{"formula": "Ir(111), with a quarter layer of O in fcc hollows (2×2)", "case": "surface O atom (bonded to Ir, and to S of the adsorbate; 0.8 Å above the adsorbate-free surface's top heavy atom) beside intact adsorbed SO2, coverage 0.98 per nm²", "xc": "PBEsol ΔSCF on r²SCAN+rVV10 geometries", "remark": "a bond of the surface opens", "core-level O 1s binding energy (from the Fermi level, calibrated to one measured line) [eV]": 530.61}
{"formula": "hydroxylated α-Al2O3(1-102) surface with 4.1 terminal and 4.1 bridging OH groups per nm²", "case": "surface O atom (bonded to 4 Al; 3.5 Å below the surface's top heavy atom; O-Al 1.83 to 2.13 Å; one of 5 alike)", "xc": "r²SCAN ΔSCF on r²SCAN+rVV10 geometries", "core-level O 1s binding energy (from the vacuum level, calibrated to one measured line) [eV]": 535.55, "core-level O 1s binding-energy shift (relative to the substrate's own line) [eV]": -0.27, "initial-state part of the O 1s shift (relative to the substrate's own line) [eV]": -0.29, "final-state (screening) part of the O 1s shift (relative to the substrate's own line) [eV]": 0.02}
{"formula": "clean MgO(100) surface", "case": "O atom (bonded to C; O-C 1.14 Å; one of 2 alike) of intact adsorbed W(CO)6, surface coverage 0.71 nm⁻²", "xc": "r²SCAN ΔSCF on r²SCAN+rVV10 geometries", "remark": "its lab check passed, but had no case like this", "core-level O 1s binding energy (from the vacuum level of the adsorbate-free surface, calibrated to one measured line) [eV]": 537.89, "core-level O 1s binding-energy shift (relative to the substrate's own line) [eV]": 4.02, "initial-state part of the O 1s shift (relative to the substrate's own line) [eV]": 4.09, "final-state (screening) part of the O 1s shift (relative to the substrate's own line) [eV]": -0.07}
{"formula": "α-cristobalite SiO2(101) with 4.9 Q³ silanols/nm²", "case": "surface O atom (bonded to Si, and to Si of the adsorbate; 0.4 Å below the adsorbate-free surface's top heavy atom) beside the adsorbed product of the step Si-O-H* + HfCl4 → Si-O-HfCl3* + HCl (earlier: SiCl4 binds at O-H and loses Cl as HCl, then H2O replaces the grafted group's Cl with OH, releasing HCl (three times)), surface coverage 0.61 nm⁻²", "xc": "r²SCAN ΔSCF on r²SCAN+rVV10 geometries", "remark": "its lab check passed, but had no case like this; the product may have lower forms", "core-level O 1s binding energy (from the vacuum level of the adsorbate-free surface, calibrated to one measured line) [eV]": 537.84, "core-level O 1s binding-energy shift (relative to the substrate's own line) [eV]": -0.13, "initial-state part of the O 1s shift (relative to the substrate's own line) [eV]": -0.19, "final-state (screening) part of the O 1s shift (relative to the substrate's own line) [eV]": 0.06}
{"formula": "(100)-oriented Si0.5Ge0.5 in the 2×1 dimer reconstruction with one chemisorbed H at every dimer atom", "case": "O atom (bonded to 2 Si of the surface) of reacted RuO4 (split into O3Ru (on Ge and Si) and O (on Si)), surface coverage 0.82 nm⁻²", "xc": "r²SCAN ΔSCF on r²SCAN+rVV10 geometries", "remark": "its lab check passed, but had no case like this; one random arrangement of the alloy; other products may be lower", "core-level O 1s binding energy (from the vacuum level of the adsorbate-free surface, calibrated to one measured line) [eV]": 535.80}
{"formula": "fluorinated monoclinic HfO2(-111), with 18.3 F per nm²", "case": "O atom (bonded to H and C; donating an H bond to F, donating an H bond to O) of intact adsorbed hexafluoroacetylacetone (enol), coverage 0.76 per nm²", "xc": "r²SCAN ΔSCF on r²SCAN+rVV10 geometries", "remark": "its lab check passed, but had no case like this; the surface is metastable, as it has a lower form; a bond of the surface opens", "core-level O 1s binding energy (from the vacuum level of the adsorbate-free surface, calibrated to one measured line) [eV]": 540.58, "core-level O 1s binding-energy shift (relative to the substrate's own line) [eV]": 2.75, "initial-state part of the O 1s shift (relative to the substrate's own line) [eV]": 1.43, "final-state (screening) part of the O 1s shift (relative to the substrate's own line) [eV]": 1.32}
{"formula": "pristine am-InGaZnO4 surface", "case": "surface O atom (bonded to 2 Ga, and to B of the adsorbate; 0.3 Å below the adsorbate-free surface's top heavy atom) beside intact adsorbed BF3, surface coverage 0.86 nm⁻²", "xc": "HSE06 ΔSCF on r²SCAN+rVV10 geometries", "remark": "its lab check passed, but had no case like this; one small patch, and a learned potential made the glass", "core-level O 1s binding energy (from the vacuum level of the adsorbate-free surface, calibrated to one measured line) [eV]": 537.92, "core-level O 1s binding-energy shift (relative to the substrate's own line) [eV]": 1.88}
{"formula": "(2×2)-O_hcp/Ru(0001) at θ_O = 0.25", "case": "O atom (in C5CrO5; bonded to C; one of 3 alike) of reacted Cr(CO)6 (split into C5CrO5 (on Ru) and CO (on Ru)), surface coverage 0.99 nm⁻²", "xc": "RPBE ΔSCF on r²SCAN+rVV10 geometries", "remark": "its lab check passed, but had no case like this; other products may be lower", "core-level O 1s binding energy (from the Fermi level, calibrated to one measured line) [eV]": 532.30}
{"formula": "bare Ge(100) in the p(2×2) buckled-dimer reconstruction", "case": "O atom (bonded to C, and to Ge of the surface) of intact adsorbed HCOOH, surface coverage 0.78 nm⁻²", "xc": "HSE06 ΔSCF on r²SCAN+rVV10 geometries", "remark": "less sure, as electrons probably drifted into a level that the hole pulls down", "core-level O 1s binding energy (from the vacuum level of the adsorbate-free surface, calibrated to one measured line) [eV]": 537.94}
{"formula": "Si(100)-(2×1) with every dimer capped by one NH2 and one H, the NH2 groups aligned on one side of the row", "case": "O atom (in C2H4O2; bonded to H and C) of reacted acetic acid (inserted into a surface Si-Si bond), surface coverage 0.85 nm⁻²", "xc": "PBEsol ΔSCF on r²SCAN+rVV10 geometries", "remark": "other products may be lower", "core-level O 1s binding energy (from the vacuum level of the adsorbate-free surface, calibrated to one measured line) [eV]": 536.87}
{"formula": "OH-terminated m-ZrO2(-111) (4.5 bridging OH nm⁻²)", "case": "surface O atom (bonded to 2 H and Zr; donating an H bond to S; 0.5 Å above the adsorbate-free surface's top heavy atom) beside reacted MeSH (split into CH3S (on Zr) and H (on O)), surface coverage 0.75 nm⁻²", "xc": "HSE06 ΔSCF on r²SCAN+rVV10 geometries", "remark": "its lab check passed, but had no case like this; other products may be lower", "core-level O 1s binding energy (from the vacuum level of the adsorbate-free surface, calibrated to one measured line) [eV]": 537.83, "core-level O 1s binding-energy shift (relative to the substrate's own line) [eV]": 3.20}
{"formula": "amorphous Al2O3 sandwiched between TiN(001) electrodes with 5.2 additional O atoms/nm²", "case": "added O atom (bonded to 5 Ti at 2.06 to 2.25 Å; in the electrode's outer plane) at O on N's site (in the electrode's outer plane) in a stack", "xc": "PBEsol ΔSCF on r²SCAN geometries", "remark": "atoms' shifts narrowly missed their lab check; one small model of the interface; the stack has a lower, rebuilt form; the oxide's binding energies are probably too high", "core-level O 1s binding energy (from the Fermi level, calibrated to one measured line) [eV]": 530.67}
{"formula": "Si3N4 (amorphous, 4.3 NH2 + 4.3 NH per nm²)", "case": "O atom (in CO2; bonded to C, and to Si of the surface) of reacted CO2 (turned into CH2NO2 (with NH2 from the slab, on Si)), surface coverage 0.86 nm⁻²", "xc": "HSE06 ΔSCF on r²SCAN+rVV10 geometries", "remark": "its lab check passed, but had no case like this; one small patch, and a learned potential made the glass; the surface is metastable, as it has a lower form; other products may be lower", "core-level O 1s binding energy (from the vacuum level of the adsorbate-free surface, calibrated to one measured line) [eV]": 537.05}
{"formula": "W(110)/m-HfO2(010)/W(110) stack with 5.6 extra O atoms per nm²", "case": "O atom (bonded to 2 Hf at 1.99 Å with an angle of 109°; 2.0 Å from the defect's centre; 1.8 Å into the monoclinic HfO2(010) from the electrode's outer plane) at a W vacancy (in the electrode's outer plane) in a stack", "xc": "r²SCAN ΔSCF", "remark": "atoms' shifts narrowly missed their lab check; one small model of the interface; the oxide's binding energies are probably too high", "core-level O 1s binding energy (from the Fermi level, calibrated to one measured line) [eV]": 530.21}
{"formula": "Mo(110), with half a layer of O in threefold hollows (2×1)", "case": "O atom (in C5H7O2; bonded to C, and to 3 Mo of the surface; one of 2 alike) of reacted acetylacetone (enol) (split into C5H7O2 (on Mo) and H (on Mo)), coverage 0.89 per nm²", "xc": "r²SCAN ΔSCF on r²SCAN+rVV10 geometries", "remark": "its lab check passed, but had no case like this; other products may be lower", "core-level O 1s binding energy (from the Fermi level, calibrated to one measured line) [eV]": 532.33}
{"formula": "pristine (0001) facet of hexagonal-phase La2O3", "xc": "PBEsol ΔSCF on r²SCAN+rVV10 geometries", "remark": "its lab check passed, but had no case like this; the substrate's O line converged slowly", "core-level O 1s binding energy (interior line, about 5 Å deep, from the vacuum level, calibrated to one measured line) [eV]": 533.43}